| Formula | Space group | System | Theory | Remark | Result |
|---|---|---|---|---|---|
| Pt3Ir5Si4 | P3m1 | - | r²SCAN | - | density of states within about 0.4 eV of the Fermi level 0.461 states/eV per atom |
| SnCd3Se2Te2 | #12 | biaxially strained by +1% in the (001) plane | PET-OMAD-S (machine-learned potential) | - | volume 26 Å³ per atom |
| Cu2Co3Pt | #65 | - | SCAN | - | net moment 1.0 μB per atom |
| CaZn2Cu3 | #65 | uniaxial [100] strain of -1.5% | PW91 | doubtful: the k-mesh, or the interpolation on it, may be too coarse | density of states within about 0.2 eV of the Fermi level 0.461 states/eV per atom |
| Pb2HfZrO6 | #123 | - | AM05 | doubtful | hole mass (harmonic mean over directions) 0.451 m_e |
| HgZnSSe | R3m | - | GGA-PBE | without LO-TO splitting | top optical phonon 255 cm⁻¹ |
| Cs2ZnS2O6 | #166 | - | GGA-PBEsol | - | elastic constant C33 18.72 GPa; elastic constant C44 18.83 GPa; Poisson's ratio (Hill average) 0.243; longitudinal speed of sound in a polycrystal 3.609 km/s; transverse speed of sound in a polycrystal 2.103 km/s; elastic Debye temperature 272.6 K |
| Fe3NiP4 | #6 | uniaxial [100] strain of -1.5% | PET-OMAD-S (machine-learned potential) | - | volume 11 Å³ per atom |
| Y2RhZn | #123 | - | MACE-MPA-0 (machine-learned potential) | - | volume 22 Å³ per atom |
| La4CdOS6 | #186 | - | PET-OMat-S (machine-learned potential) | without LO-TO splitting | top optical phonon 358 cm⁻¹ |
| CoMnSSe | #160 | - | r²SCAN | doubtful: it includes the strain energy of another functional's geometry | energy of formation -0.5 eV per atom |
| Zn2NiO3 | P-3m1 | - | LDA | - | net moment 0.0 μB per atom |